| Formula | Case | Functional | Remark | Activation energy of the vacancy hop relative to Ti's own (barrier difference less binding) [eV] |
|---|---|---|---|---|
| B on Ti's site in amorphous TiB2 | mean over sites | PBEsol on r²SCAN geometries | not checked against measurements; a learned potential made the glass; some hops don't start from their lowest state; some hops differ from the host atom's; some hops end in hardly any well; only 2 sites gave a value; sites were chosen for an easy hop of the host's atom | -1.00 |